According to r²SCAN+rVV10, Na2CeScSe4 in P2/m, No. 10 has a mean electron mass of 0.80 m_e.

According to r²SCAN, Ca3(BH4)3(BO3) in Cmc2_1, No. 36 has a mean electron mass of 0.96 m_e.

According to r²SCAN, K5TcO4Cl2 in Amm2 has a mean electron mass of 4.00 m_e.

According to r²SCAN+U+rVV10, VBr2Cl in Cmcm has a mean electron mass of 7.70 m_e.